First-principles data

Q: What does r²SCAN+rVV10 give for ZnS(110) [F$\bar{4}$3m] grown on CuAlSe$_2$(110) [I$\bar{4}$2d]?
A: The work of separation W$_{sep}$ is 1.24 J/m2, the closest atomic contact across the interface is 2.25 Å and the interfacial dipole is -0.27 eV.

Q: What does r²SCAN+rVV10 with HSE06 band edges give for CdAs$_2$(100) [I4$_1$22]/InBO$_3$(10$\bar{1}$4) [R$\bar{3}$c]?
A: The valence band offset ΔE$_v$ (positive if lower in InBO$_3$) is 3.42 eV and the conduction band offset ΔE$_c$ (positive if lower in InBO$_3$) is -0.43 eV.

Task: estimate the r²SCAN+rVV10 result for P4/mmm TiAlN2(001) [rock salt (100)] on I4/mmm Ba2ZrO4(001).
Answer: minimum distance across the interface d$_{min}$ 1.86 Å and interfacial dipole 2.43 eV

Task: estimate the r²SCAN+rVV10 result for P63/mmc Al5C3N(0001) on P-3m1 Pd3P2S8(0001).
Answer: ideal work of separation 0.12 J/m2, minimum distance across the interface d$_{min}$ 2.75 Å and interfacial dipole -0.35 eV

Q: What does r²SCAN+rVV10 with HSE06 band edges give for RuSb$_2$(110) [Pnnm]/CdZnTe$_2$(100) [P$\bar{4}$m2] [zincblende (110)]?
A: The valence band offset ΔE$_v$ (positive if lower in CdZnTe$_2$) is 0.00 eV and the conduction band offset ΔE$_c$ (positive if lower in CdZnTe$_2$) is -1.01 eV.

Task: estimate the r²SCAN with HSE06 band edges result for a BePd contact on InGaAs$_2$(001) (remark: this method failed its lab check).
Answer: φ$_{Bn}$ 0.02 eV and φ$_{Bp}$ 0.50 eV

Q: What does r²SCAN+rVV10 give for CaF$_2$(110) [Fm$\bar{3}$m] grown on Si$_3$N$_4$(10$\bar{1}$0) [P31c]?
A: The ideal work of separation is 1.74 J/m2, the minimum distance across the interface d$_{min}$ is 1.62 Å and the interfacial dipole is -1.29 eV.

Task: estimate the r²SCAN+rVV10 result for cubic LaPt₂ (110) grown on cubic Tl₂PtCl₆ (110).
Answer: minimum distance across the interface d$_{min}$ 2.71 Å and interfacial dipole -2.93 eV

Task: estimate the r²SCAN+rVV10 result for GeO$_2$(110) [P4$_2$/mnm] grown on InP(110) [F$\bar{4}$3m].
Answer: ideal work of separation 0.69 J/m2, minimum distance across the interface d$_{min}$ 1.70 Å and interfacial dipole 1.70 eV

Q: What does r²SCAN+rVV10 give for Sc$_2$C(0001) [P$\bar{3}$m1] grown on AgGaSe$_2$(101) [I$\bar{4}$2d]?
A: The minimum distance across the interface d$_{min}$ is 2.66 Å and the interfacial dipole is -0.43 eV.

Task: estimate the r²SCAN+rVV10 with HSE06 band edges result for ZnGeAs$_2$(110) [I$\bar{4}$2d]/InGaP$_2$(112) [P$\bar{4}$m2] [zincblende (110)], lattice match 2 (remark: not checked against measurements).
Answer: valence band offset ΔE$_v$ (positive if lower in InGaP$_2$) 0.49 eV and conduction band offset ΔE$_c$ (positive if lower in InGaP$_2$) -0.27 eV

Q: What does HSE06 + spin-orbit coupling give for the junction between AlP$_{0.875}$As$_{0.125}$ and GaP$_{0.625}$As$_{0.375}$ on AlAs$_{0.1875}$P$_{0.8125}$(110)?
A: The conduction band offset ΔE$_c$ (positive if lower in AlP0.875As0.125) is 0.593 eV, the valence band offset ΔE$_v$ (positive if lower in GaP0.625As0.375) is -0.746 eV, the calculated energy gap of AlP0.875As0.125 is 2.165 eV and the calculated energy gap of GaP0.625As0.375 is 2.011 eV.

Q: What does r²SCAN+rVV10 give for a Cd(0001) coating on WC-terminated ζ-Fe2N-type W$_2$C(110)?
A: The ideal work of separation is 2.07 J/m2, the W$_{ad}$ (capped at 2γ_metal) is 0.92 J/m2, the contact angle is 0 ° and the interfacial distance is 1.87 Å.

Task: estimate the r²SCAN+rVV10 with HSE06 band edges result for CsAu(110) [Pm$\bar{3}$m]/AlWO$_4$(20$\bar{1}$) [C2/m].
Answer: valence band offset ΔE$_v$ (positive if lower in AlWO$_4$) 1.27 eV and conduction band offset ΔE$_c$ (positive if lower in AlWO$_4$) 0.01 eV

Task: estimate the r²SCAN+rVV10 result for Fm-3m TiN(100) on Fd-3m YRh2(110).
Answer: ideal work of separation 2.41 J/m2, minimum distance across the interface d$_{min}$ 2.07 Å and ΔΦ (TiN relative to YRh$_2$) -1.35 eV

Task: estimate the r²SCAN with HSE06 band edges result for a ZrMo$_2$ contact on SiGe(100) (remark: this method failed its lab check).
Answer: φ$_{Bn}$ 0.51 eV and φ$_{Bp}$ 0.52 eV